First-principles data

We ran r²SCAN on BaBe2P2 (I4/mmm) and found that its net moment is 0.00 μB/atom.
We ran r²SCAN on Mg₂NF (R-3m, no. 166) and found that its net moment is 0.00 μB/atom.
When Mo2Mn2Fe2Si5 (Ibam) is calculated with r²SCAN, the net moment is 0.00 μB/atom.
We ran r²SCAN on manganese germanide (MnGe) (P6/mmm, no. 191) and found that its net moment is 1.10 μB/atom. When MnGe (B20, P213) is measured, the saturation moment per atom is 0.95 μB (in a saturating field, 5 K, approximate; field-induced technical saturation above about 13 T, helimagnet, magnetization curves).